First-principles data

With r²SCAN, we obtain for the (101) facet of calcium molybdenum oxide (CaMoO4) (I41/amd) (O-terminated, with Mo, O and 2 O beneath, from the bulk band edges) a VBM depth below vacuum of 9.6 eV. Calculations on a (10-10)-oriented Mg1 S5 Zn4 surface (P3m1) (Mg2Zn3S5-terminated, with Zn5S5 beneath, from the bulk band edges) with HSE06 yield a VBM depth below vacuum of 6.5 eV. With HSE06, we obtain for the (101) facet of distrontium copper trioxide (Sr2CuO3) (Immm) (Sr-terminated, with O beneath, from the bulk band edges) (remark: The ionisation energy lies outside the usual range, so it may be wrong) a VBM depth below vacuum of 2.6 eV. Calculations on the (001) surface of Be2Ge2AsP3 (C2) (ending in half a plane of As over Be, from the bulk band edges) with HSE06 yield a VBM depth below vacuum of 5.1 eV. With r²SCAN, we obtain for a (001)-oriented wurtzite-derived Zn3MoN4 surface (N-terminated, with Zn3Mo beneath, from the bulk band edges) a VBM depth below vacuum of 7.3 eV. With r²SCAN, we obtain for a (01-12)-oriented O16 Sr2 Zr7 surface (R-3) (O-terminated, with O, O, Zr and Sr beneath, from the bulk band edges) a VBM depth below vacuum of 7.2 eV. Calculations on a (10-1)-oriented As1 Sb2 Se2 surface (C2/m) (Sb-terminated, with Se and As beneath, from the bulk band edges) with r2SCAN+rVV10 yield a VBM depth below vacuum of 4.2 eV. Calculations on a (10-12)-oriented beta-Zr2N2S surface (Zr-terminated, with N beneath, from the bulk band edges) with HSE06 yield a VBM depth below vacuum of 3.8 eV.